Calculated properties

compound, symmetry, functional, remark, E_f [eV/atom]
LaPtNi3Pd, Imma, DFT-HSE06, doubtful: it includes the strain energy of another functional's geometry, -0.4
TaSnSi₆C₄Ge₄, Amm2, OFR2, doubtful: it includes the strain energy of another functional's geometry, 0.3
Au₂In₂C₃, R3m, DFT-PBEsol, -, 1.4
YRh₂GaSn, P4/nmm, DFT-PBEsol, -, -0.7
Y₃Ni₂AgAl₃, P-62m, DFT-r2SCAN, -, -0.5
Co₄Pd₅In, P4/mmm, MACE-MPA-0 (machine-learned potential), -, 0.0
Ta₂MoS₂Se₄, P3m1, PET-OMat-S (machine-learned potential), doubtful: it includes the strain energy of another functional's geometry, -0.8
MgTlO₆Br, P-31c, MACE-MPA-0 (machine-learned potential), -, -0.7
NbSi₃C₂Ge₂, P-4m2, DFT-HSE06, doubtful: it includes the strain energy of another functional's geometry, 0.1
LiSrHfNbO₆, F-43m, DFT-HSE06, -, -3.0
Fe₄PtPd, F-43m, BEEF-vdW, doubtful: it includes the strain energy of another functional's geometry, 0.0
Na2ScRuO6, Fm-3m, MACE-MPA-0 (machine-learned potential), -, -1.9
CsBaP, P4/nmm, r2SCAN+D4, -, -0.8
PtCo₅Al₆, Cmmm, DFT (LDA), doubtful: it includes the strain energy of another functional's geometry, -0.7
NiInSn, R3m, DFT-r2SCAN, -, 0.1
La4Rh4InPb, C2/m, DFT-PBEsol, -, -0.7